DFT results

LAK on r2SCAN geometries gives the metal atom (of those within 4 Å) whose 1s level changes most at an O vacancy (charge +2) in InGaZnO4 (amorphous, low density, 5.53 g/cm³) (remark: such values missed their lab check; a learned potential made the glass; some sites include a lasting rearrangement of the glass) a ⁶⁷Zn QCC magnitude (C_Q), avg. of 8 sites where the metal is Zn of 43.8 MHz, a lowest absolute value of C_Q(⁶⁷Zn) across 8 Zn-occupied sites of 23.6 MHz, a largest absolute ⁶⁷Zn quadrupole coupling constant C_Q among 8 sites occupied by Zn of 54.9 MHz, a SD (1σ) of abs(C_Q) for ⁶⁷Zn over 8 Zn sites of 10.5 MHz, a ⁷¹Ga QCC magnitude (C_Q), avg. of 10 sites where the metal is Ga of 33.7 MHz and an absolute ⁷¹Ga C_Q (lowest of 10 sites where that metal is Ga) of 9.8 MHz.

transition-state theory on HSE06-D3(BJ)//r2SCAN+rVV10 gives the reaction OH* + BuSH → SBu* + H2O (BuSH = butanethiol) on α-cristobalite SiO2(101) with 4.9 single silanols per nm² (1.63 nm² cell, gas at 10 Pa) (remark: r2SCAN+rVV10 missed its lab check on sticking probabilities) an Arrhenius activation energy of the reaction from the adsorbed state at 250 °C of 1.49 eV, a decadic logarithm of the rate coefficient in s⁻¹ for reaction out of the adsorbed state at 250 °C of -2.7, a log10 of the reverse rate constant in s⁻¹ at 250 °C of 9.3 and a log10 of the reactive sticking coefficient at 250 °C of -13.9.

r2SCAN meta-GGA predicts that Cr_Hf in tetragonal HfO2 has an unpaired-electron count n_unp at a net charge of +2 of 0.0, an unpaired-electron count n_unp at a net charge of +1 of 1, an unpaired-electron count n_unp at a net charge of 0 of 2, an unpaired-electron count n_unp at a net charge of -1 of 3 and an unpaired-electron count n_unp at a net charge of -2 of 4.

ωB97X-D3(BJ) gives gaseous ZnEt2(OH2)⁺ (doublet, cation of: aquadiethylzinc) a Hirshfeld atomic charge of Zn of 0.55 e, a least positive Hirshfeld charge on one ethyl ligand of 0.00 e, a most positive Hirshfeld charge on one ethyl ligand of 0.20 e, a Hirshfeld charge on the aqua ligand of 0.26 e, a spin population (Hirshfeld) of the zinc atom of 0.10 and a lowest Hirshfeld spin population on one ethyl ligand of 0.25.

HSE06 hybrid DFT predicts that Y_Hf in ordered Hf0.5Zr0.5O2 (Cmmm, orthorhombic) (remark: a lower state may be missing; the carriers may be the host's own; a charge may not be stable; a further charge may be stable; not checked against measurements) has a maximum stable charge state of 1 e.

DFT-LDA gives wurtzite AlN with B on 2.08% of the cation sites (stress-free, one quasi-random Al47BN48 cell, uniform polarization reversal through the layered hexagonal structure) (remark: the same calculation in r2SCAN+rVV10 missed its lab check; real films switch at far lower fields) an Ec (intrinsic, max. path slope, forward) of 29.3 MV/cm and an intrinsic coercive field from the maximum slope of the switching path, backward of 29.3 MV/cm.

optB88-vdW//rev-vdW-DF2 gives CH3CCHCCH2/NiAl(110) with mixed Al/Ni termination (remark: the same calculation in rev-vdW-DF2 missed its lab check) a formation energy relative to CH4(g) and H2(g) of 5.30 eV.

r2SCAN+rVV10 gives a free-standing (011) film of 8 cation layers cut from monoclinic (P21/c) ZrO2 (with 3 × (O replaced by NH) on each face per 38 Å² cell) (remark: not checked against measurements) a mean bond length of N bound to 4 cations (inside the film) of 2.13 Å and a mean Bader charge of N bound to 4 cations (inside the film) of -1.64 e.